Q: What does RPBE//rev-vdW-DF2 give for PH2 surface species on a NiSi2(111) slab with silicon termination (remark: the same calculation in rev-vdW-DF2 missed its lab check)?
A: The formation energy (against PH3(g) and H2(g)) is -0.39 eV.

Q: What does r²SCAN-D4//ωB97X-D3(BJ) give for the gas-phase ion-pair formation e⁻ + thiophene → C4H3S⁺ (SMILES [c]1ccsc1) + H⁻ + e⁻ (remark: not checked against measurements; a ground state's spin is unsure)?
A: The thermochemical threshold energy at 0 K is 12.83 eV.

Task: estimate the rev-vdW-DF2 result for the reaction Mo((CH3)3CNH)((CH3)3CN)(NH3)* → Mo((CH3)3CN)2(NH3)* + H* on Mo/N-terminated β-Mo2N(001) (remark: this method puts whole depositions too far uphill; the program warned about an electronic state).
Answer: reaction energy (each species adsorbed separately) -0.17 eV

Q: What does PBE0-D3(BJ)//ωB97X-D3(BJ) give for gaseous Si(SiMe3)Cl2 (name: dichloro(trimethylsilyl)silicon)?
A: The adiabatic ionization energy is 6.79 eV.

Task: estimate the DFT (r2SCAN) result for Ti–Si vacancy pair in hexagonal Ti5Si3 in #193 (remark: this method missed its lab check on diffusion in compounds; uses lower magnetic states in which it wasn't relaxed).
Answer: migration barrier (in the basal plane) 2.02 eV, activation energy of diffusion, formation plus migration (in the basal plane, stoichiometric crystal at 300 °C) 6.36 eV, migration barrier (along c) 1.16 eV and activation energy of diffusion, formation plus migration (along c, stoichiometric crystal at 300 °C) 5.50 eV

Q: What does hybrid DFT (HSE06) give for Cu_In in bixbyite In2O3 in #206 (S6-symmetric In site, neutral, 2 unpaired electrons)?
A: The on-site force constant of Cu (softest direction) is 11.9 eV/Å², the on-site force constant of Cu (intermediate direction) is 14.6 eV/Å² and the on-site force constant of Cu (stiffest direction) is 14.6 eV/Å².

Task: estimate the harmonic transition-state theory on RPBE//rev-vdW-DF2 result for the reaction CHCCHCCF2* → CCCHCCF2* + H* on Al-terminated θ-CuAl2(001).
Answer: log10 of the forward rate constant in s⁻¹ (200 °C) -4.8, log10 of the forward rate constant in s⁻¹ (300 °C) -1.6, log10 of the forward rate constant in s⁻¹ (400 °C) 0.6, log10 of the backward rate constant in s⁻¹ (300 °C, per site at unit coverages) 5.4 and log10 of the reaction probability per collision from the gas (300 °C) 0.0

Q: What does B2GP-PLYP-D3(BJ)//ωB97X-D3(BJ) give for gaseous ClO (name: chlorine monoxide)?
A: The adiabatic ionization energy is 10.72 eV and the adiabatic electron affinity is 2.25 eV.